{"formula": "Au₃Ag₃Al₂", "sg": "P-62m", "xc": "LAK", "remark": "doubtful: it includes the strain energy of another functional's geometry", "formation energy from the elements [eV atom⁻¹]": -0.14}
{"formula": "ScHf5", "sg": "P-62m", "xc": "r²SCAN", "formation energy from the elements [eV atom⁻¹]": -0.01}
{"formula": "Cs₂NaAsBrCl₅", "sg": "I4mm", "xc": "GGA-PBEsol", "formation energy from the elements [eV atom⁻¹]": -1.52}
{"formula": "Cu₄Si₂S₄TeSe", "sg": "Cm", "xc": "r²SCAN", "formation energy from the elements [eV atom⁻¹]": -0.45}
{"formula": "Nb5WSn2", "sg": "P-4m2", "xc": "GGA-PBEsol", "formation energy from the elements [eV atom⁻¹]": -0.17}
{"formula": "AsAt₃", "sg": "R-3", "xc": "LDA", "formation energy from the elements [eV atom⁻¹]": -0.31}
{"formula": "Zr₅Ru", "sg": "Cmmm", "xc": "HSE", "formation energy from the elements [eV atom⁻¹]": -0.24}
{"formula": "Ag₂ZnAsS₄", "sg": "I-42m", "xc": "HSE", "formation energy from the elements [eV atom⁻¹]": -0.23}